DFT results

lithium tetrafluoroaluminate (space group Cccm); r²SCAN+rVV10; min ω_opt(Γ): -52 cm⁻¹; maximum zone-center phonon frequency with LO-TO splitting: 784 cm⁻¹
lithium copper oxide (LiCuO2) (space group C2/m); r²SCAN+rVV10; min ω_opt(Γ): 160 cm⁻¹; maximum zone-center phonon frequency with LO-TO splitting: 730 cm⁻¹
LaBiO2Te (space group C2/m); r²SCAN+rVV10; min ω_opt(Γ): 46 cm⁻¹; maximum zone-center phonon frequency with LO-TO splitting: 506 cm⁻¹; average polar-mode frequency ⟨ω⟩: 60 cm⁻¹
Ba4OI6 (space group P6_3mc); r²SCAN+rVV10; min ω_opt(Γ): 36 cm⁻¹; maximum zone-center phonon frequency with LO-TO splitting: 318 cm⁻¹; average polar-mode frequency ⟨ω⟩: 87 cm⁻¹
SiO2 (space group P21); r²SCAN+rVV10; min ω_opt(Γ): 39 cm⁻¹; maximum zone-center phonon frequency with LO-TO splitting: 1235 cm⁻¹
cesium telluride (Cs2Te3) (space group Cmc2_1); r²SCAN+rVV10; min ω_opt(Γ): 27 cm⁻¹; maximum zone-center phonon frequency with LO-TO splitting: 167 cm⁻¹
defect chalcopyrite mercury gallium selenide; r²SCAN+rVV10; min ω_opt(Γ): 49 cm⁻¹; maximum zone-center phonon frequency with LO-TO splitting: 274 cm⁻¹
Rb2LiCl3 (space group P4/nmm); r²SCAN+rVV10; min ω_opt(Γ): 31 cm⁻¹; maximum zone-center phonon frequency with LO-TO splitting: 491 cm⁻¹; average polar-mode frequency ⟨ω⟩: 46 cm⁻¹
Sn3Se2Br2 (space group C2/m); r²SCAN+rVV10; min ω_opt(Γ): 32 cm⁻¹; maximum zone-center phonon frequency with LO-TO splitting: 185 cm⁻¹; average polar-mode frequency ⟨ω⟩: 34 cm⁻¹
rubidium hexaiodopalladate (space group I4/mmm); r²SCAN+rVV10; min ω_opt(Γ): 24 cm⁻¹; maximum zone-center phonon frequency with LO-TO splitting: 211 cm⁻¹
RhPdGa (space group Pnma); DFT (r2SCAN); min ω_opt(Γ): 76 cm⁻¹; highest Γ-point phonon frequency without LO–TO splitting: 241 cm⁻¹
InGaTe5 (space group I-4); r²SCAN+rVV10; min ω_opt(Γ): 50 cm⁻¹; maximum zone-center phonon frequency with LO-TO splitting: 218 cm⁻¹
LaBr3(ClO2)2 (space group P-1); r²SCAN+rVV10; min ω_opt(Γ): -22 cm⁻¹; maximum zone-center phonon frequency with LO-TO splitting: 834 cm⁻¹
sodium barium lanthanum chloride (NaBaLaCl6) (space group P3); r²SCAN+rVV10; min ω_opt(Γ): 69 cm⁻¹; maximum zone-center phonon frequency with LO-TO splitting: 244 cm⁻¹; average polar-mode frequency ⟨ω⟩: 133 cm⁻¹
NaMgPO4 (space group Pca21); r²SCAN+rVV10; min ω_opt(Γ): 39 cm⁻¹; maximum zone-center phonon frequency with LO-TO splitting: 1144 cm⁻¹
potassium germanium iodide (space group Cc); r²SCAN+rVV10; min ω_opt(Γ): 26 cm⁻¹; maximum zone-center phonon frequency with LO-TO splitting: 172 cm⁻¹; average polar-mode frequency ⟨ω⟩: 63 cm⁻¹